At the transition-state theory on optB88-vdW//r²SCAN+rVV10 level, the reaction Mo(CO)6 → Mo(CO)5* + CO on AlN(0001) with 3/4 ML NH2 and 1/4 ML NH3 on the top-layer Al atoms (lateral cell area 1.00 nm², under 10 Pa of gas) (remark: not checked against measurements; the polar slab has an unscreened field) shows a Arrhenius activation energy of desorption of the gaseous product (250 °C) of 0.16 eV and a log10 of the rate constant of desorption of the gaseous product in s⁻¹ (250 °C) of 12.2.
At the r²SCAN + Kubo-Greenwood on PBEsol geometries level, a random distribution of nitrogen vacancies in W2N in I41/amd, no. 141 (19% of N sites, equivalent to 6.2 per 100 total lattice sites, no thermal vibrations, isotropic average) (remark: not checked against measurements) shows a residual resistivity of 69.2 μΩ cm and a residual resistivity per defect concentration of 11 μΩ cm per % of sites.
At the harmonic transition-state theory on RPBE//rev-vdW-DF2 level, Co(cyclo[CCHCHCHCH])(CO)2* → Co(CO)2* + cyclo[CCHCHCHCH]* on the Al/Co-terminated CoAl(110) surface (remark: no saddle, and the path may rise further) shows a log10 of the forward rate constant in s⁻¹ (200 °C) of 1.4, a log10 of the forward rate constant in s⁻¹ (300 °C) of 3.6, a log10 of the forward rate constant in s⁻¹ (400 °C) of 5.1 and a log10 of the backward rate constant in s⁻¹ (300 °C, per site at unit coverages) of 7.5.
At the r²SCAN+rVV10 level, wurtzite AlN with Zn on 25% of the cation sites and Si on 25% of the cation sites (stress-free, one quasi-random Al24Zn12Si12N48 cell, uniform polarization reversal through the layered hexagonal structure) (remark: not checked against measurements) shows a switching barrier of 392.5 meV per formula unit, an energy of the reversed state relative to the start, with the dopants left in place of 10.5 meV per formula unit and a spontaneous polarization (half the charge switched along c) of 139.6 μC/cm².
According to GGA-PBEsol, perovskite-phase SrHfO3 with 2 nitrogen substituted for oxygen and 1 oxygen vacancy for every 8 formula units (lowest-energy configuration found, zero stress, space group P1, pseudocubic axes with a ≤ b ≤ c) (remark: not checked against measurements) has a lattice constant a of 4.064 Å, a lattice constant b of 4.080 Å, a lattice constant c of 4.099 Å, a volume per formula unit of 67.96 Å³, a mean bond angle at the anions that join octahedra of 157.6 degrees and a largest deviation of a cell angle from 90° of 0.3 degrees.
According to ωB97M-V//ωB97X-D3(BJ), gaseous Ti(NHMe)4 (name: tetrakis(methylamido)titanium) has a Ti 3d share of the extra electron's orbital in the relaxed anion of 89 %, a H 1s share of the extra electron's orbital in the relaxed anion of 4 %, a share of the extra electron's orbital in the relaxed anion that lies outside the free atoms' occupied shells of 5 % and a root-mean-square radius of the extra electron's orbital in the relaxed anion of 1.2 Å.
According to HSE06 on r²SCAN geometries, an In atom (bonded to 5 O; to 6 O without the defect; 2.52 Å from the defect) at an O vacancy (charge 0; the missing O was bonded to 3 In; nearest metals In at 2.0 Å, Zn at 2.2 Å, In at 2.4 Å, In at 2.5 Å and In at 2.9 Å) in amorphous In-Ga-Zn oxide (In:Ga:Zn = 5:1:3) (remark: such values missed their lab check, which had only other elements; a learned potential made the glass; the structure isn't a minimum in HSE06; it may ionize in a larger cell) has a quadrupole coupling C_Q of ¹¹⁵In of 168 MHz.
According to HSE06 + Boltzmann transport with a constant mean free path, YAlSi in Cmcm, no. 63 (geometry optimized at the r²SCAN level, axis convention a < c < b) (remark: the same calculation in r2SCAN missed its lab check; the mean Hall coefficient's sign depends on the scattering that is assumed; so anisotropic that a polycrystal's value can lie far from the mean) has an ordinary weak-field Hall coefficient at 295 K (negative if electron-like) (field along a) of -0.764 ×10⁻¹⁰ m³/C, an ordinary weak-field Hall coefficient at 295 K (negative if electron-like) (field along b) of -0.250 ×10⁻¹⁰ m³/C, an ordinary weak-field Hall coefficient at 295 K (negative if electron-like) (field along c) of 5.84 ×10⁻¹⁰ m³/C and an ordinary weak-field Hall coefficient at 295 K (negative if electron-like) (averaged over directions) of 1.61 ×10⁻¹⁰ m³/C.